First-principles data

According to DFT-r2SCAN, BaV2O6 [C222] has a computed band gap E_g of 3.14 eV.

At the a learned potential (on structures that it relaxed and DFT didn't) level, orthorhombic iron(III) vanadate [Cmcm, orthorhombic] (ion: H, by: interstitial, directions: 1) shows a hydrogen interstitial migration energy along the most favorable pathway (machine-learning potential) of 0.32 eV.